Calculations on Ta6MoW4Ru [Imm2] with MACE-MPA-0 (machine-learned potential) yield a bulk modulus B_0 of 304 GPa.

With mBJ, we obtain for Mg2Cd3S3Se2 [Imm2] a reciprocal of the direction-averaged inverse hole effective mass of 0.783 m_0.

Calculations on Ga3AlPAs3 [Pmm2, No. 25] (+3% strain along the [100] axis, no transverse cell relaxation) with PET-OMat-S (machine-learned potential) yield a strain energy of 7.793 meV/atom and a uniaxial stress σ (positive in tension) of 3.515 GPa.

With GGA-PBEsol, we obtain for Sn4SSeTe2 [C2/m, No. 12] a formation energy per atom of -0.35 eV/atom.